amorphous Al2O3 with 7.2 OH per nm², C atom (bonded to 3 H and C; one of 4 alike) of intact adsorbed Si(OEt)4, coverage 0.45 per nm²; r2SCAN+rVV10 (remark: one small patch, and a learned potential made the glass; the surface is metastable, as it has a lower form); bonded C–H distance 1.09 Å; bonded C–C distance 1.51 Å; height relative to the topmost heavy atom of the surface before adsorption 1.8 Å
C in No. 227, Si replacing C at the 90° Lomer dislocation, Burgers vector 1/2⟨110⟩, line along ⟨110⟩, glide plane (001), core structure: 5/7 ring, one defect per 10.1 Å of line; HSE06 on r2SCAN geometries (remark: the same calculation in r2SCAN missed its lab check in Si; the crystal between the cell's cores is strongly sheared); defect–dislocation binding energy at E_F = E_V + 0.03 eV, positive for attraction 4.52 eV; defect–dislocation binding energy at E_F = E_V + 4.49 eV, positive for attraction 4.52 eV